Computed values

Ag₈In₂Sn (space group No. 12)
functional: r2SCAN
real part of the relative permittivity at 633 nm: -17
dielectric loss factor ε″ at 633 nm wavelength: 16

MgNb₄Pt₅ (space group No. 123)
functional: r2SCAN
elastic constant C11: 420 GPa
elastic constant C12: 87.3 GPa
elastic constant C13: 147 GPa
elastic constant C33: 352 GPa
elastic constant C44: 140 GPa
elastic constant C66: 59.5 GPa

La2Ga2Se (space group R-3m)
functional: r2SCAN+rVV10
n(Ga 4p) per atom summed over filled states: 2.2
occupied Ga 4p band centre relative to E_F: -2.33 eV
n(Se 4p) per atom summed over filled states: 4.5
occupied Se 4p band centre relative to E_F: -3.96 eV

CuO₆PtTe (space group No. 15)
functional: r2SCAN
average volume per atom: 11.3 Å³ per atom

Ba₂NiRh₂ (space group No. 71)
functional: r2SCAN
elastic constant C44: 13.4 GPa
elastic constant C55: 13.9 GPa
elastic constant C66: 27.3 GPa

RbNaPtF6 (space group P312)
functional: r2SCAN shifted to the HSE06 gap
long-wavelength index of refraction: 1.47
optical dielectric constant: 2.16
refractive index n (λ = 589 nm): 1.48
zero-frequency electronic birefringence Δn(0): 0.009
birefringence at 589 nm: 0.010
V_d: 52

Br₈CsV₂ (space group No. 2)
functional: r2SCAN+U+rVV10
net magnetization: 0.094 T
spin polarization P at the Fermi energy: 100 %

NbO₂₄P₆V₃ (space group No. 1)
functional: HSE06
computed E_gap: 2.08 eV

CrMnTe₄ (space group No. 10)
functional: r2SCAN+rVV10
remark: metallic, and in good metals electrons carry most of the heat
K/G: 2.57
speed of sound (longitudinal): 2.94 km/s
transverse speed of sound: 1.49 km/s
average elastic wave velocity v_m: 1.67 km/s
Debye temperature: 167 K
theoretical minimum κ_L: 0.37 W/(m K)

Rb3K3MgCl8 (space group R-3m)
functional: r2SCAN+rVV10
ΔE_hull: 41 meV per atom
energy of cohesion: 3.43 eV per atom
D_calc: 2.29 g/cc

Ca₂P₂PdRh (space group No. 26)
functional: r2SCAN
rigidity modulus: 44.9 GPa
tensile modulus: 116 GPa
Poisson's ratio ν: 0.29
D_calc: 4.98 g/cc
B: 87.4 GPa
universal anisotropic index: 0.57

Co₄NbSc₃ (space group No. 139)
functional: r2SCAN
Im ε_inter at ħω = 0.5 eV: 47
Im ε_inter at ħω = 0.75 eV: 25
Im ε_inter at ħω = 1 eV: 15
Im ε_inter at ħω = 1.25 eV: 15
Im ε_inter at ħω = 1.5 eV: 17
Im ε_inter at ħω = 2 eV: 19

Ag₂Ga₃Zn (space group No. 12)
functional: r2SCAN
remark: metallic, and in good metals electrons carry most of the heat
K/G: 5.14
speed of sound (longitudinal): 3.55 km/s
transverse speed of sound: 1.40 km/s
average elastic wave velocity v_m: 1.58 km/s
Debye temperature: 184 K
theoretical minimum κ_L: 0.54 W/(m K)

H₂RbSe₂Tl (space group No. 87)
functional: r2SCAN+rVV10
electric field gradient V_zz at Rb: -0.64 ×10²¹ V/m²
Rb quadrupolar asymmetry parameter η_Q: 0.00
modulus of the rubidium nuclear quadrupole coupling e²Qq/h: 2.06 MHz
max. NQR freq. (Rb): 1.03 MHz
electric field gradient V_zz at Tl: -1.49 ×10²¹ V/m²
Tl quadrupolar asymmetry parameter η_Q: 0.00

FeNi₅Pd₆ (space group No. 10)
functional: r2SCAN
electric field gradient V_zz at Fe: -1.16 ×10²¹ V/m²
Fe quadrupolar asymmetry parameter η_Q: 0.59

GaTaZn (space group No. 38)
functional: r2SCAN
real part of the relative permittivity at 633 nm: 5.2
dielectric loss factor ε″ at 633 nm wavelength: 24

AlFeSc (space group No. 74)
functional: r2SCAN
intensity reflection coefficient at 450 nm: 48 %
intensity reflection coefficient at 550 nm: 52 %
intensity reflection coefficient at 633 nm: 55 %
intensity reflection coefficient at 650 nm: 55 %

Dy₃PaRb₃S₈ (space group No. 166)
functional: r2SCAN+rVV10
remark: 4f levels left out
ΔE_hull: 11 meV per atom
D_calc: 4.73 g/cc
net magnetic moment excluding 4f moments: 0.00 μB per formula unit

Ag₂S₆Sc₂Ti (space group No. 162)
functional: r2SCAN
occupied S 3p band centre relative to the VBM: -2.91 eV

Ca₆HNPb₂ (space group No. 225)
functional: HSE06
computed E_gap: 1.04 eV

AlIr₅Ti₄ (space group No. 123)
functional: r2SCAN
N(E_F) with SOC: 1.05 per eV per atom
atomization energy per atom with SOC: 6.30 eV per atom

Cs₄S₄Sn (space group No. 137)
functional: r2SCAN+rVV10
Bader partial charge averaged over Cs sites: 0.80 e
Bader partial charge averaged over Sn sites: 1.54 e
Bader partial charge averaged over S sites: -1.19 e

BiSb₄Sn₅ (space group No. 139)
functional: r2SCAN+rVV10
free-carrier plasma energy without interband screening: 8.37 eV
minimum unscreened ħω_p over polarizations: 8.25 eV
lowest bulk plasmon energy: 4.99 eV
width of the transparency window above the plasmon: 0.00 eV
plasmonic quality factor −ε_1/ε_2 at 633 nm: 1.8
α_s (opaque sample): 15 %

Ta6Cr3Fe3C2 (space group Imm2)
functional: r2SCAN
ħω_p: 1.22 eV
Fermi velocity v_F (rms): 1.49 ×10⁵ m/s
figure of merit ρ_0λ: 55.5 ×10⁻¹⁶ Ω m²
plasma frequency along the direction where it is lowest: 1.14 eV
maximum Drude plasma frequency: 1.33 eV
best-axis ρλ: 45.8 ×10⁻¹⁶ Ω m²